Simulation summary

formula  space group  case  method  result
triclinic AgZn₃GaS₅  No. 1  -  HSE06  clamped-ion dielectric permittivity ε(∞) 5.35; real part of the refractive index 2.31; refractive index anisotropy (Δn) 0.027; normal-incidence reflectance below the band gap 0.157; electronic polarizability volume 28.8 Å³ per formula unit
hexagonal Pr(OH)₃  -  conduction-band electrons  r2SCAN + spin-orbit coupling  600 K Seebeck coefficient when doped to 1e+18 carriers per cubic centimeter -516 uV/K; 600 K Seebeck coefficient when doped to 1e+19 carriers per cubic centimeter -320 uV/K; 600 K Seebeck coefficient when doped to 1e+20 carriers per cubic centimeter -142 uV/K; 600 K Seebeck coefficient when doped to 1e+21 carriers per cubic centimeter -37 uV/K
hexagonal Na₃Ca₃AlP₄  No. 186  -  r²SCAN  most intense Raman peak 159 cm-1; area percentage of the strongest Raman peak 51; scattering efficiency per unit path length and solid angle of the strongest Raman peak 960 ×10⁻⁹ per cm per sr; total Raman scattering efficiency 1900 ×10⁻⁹ per cm per sr; average electronic contribution to the dielectric constant 6.35
triclinic Bi₇Ta₃O₁₈  No. 1  -  r²SCAN  max. energy harvesting FoM 2.8 GPa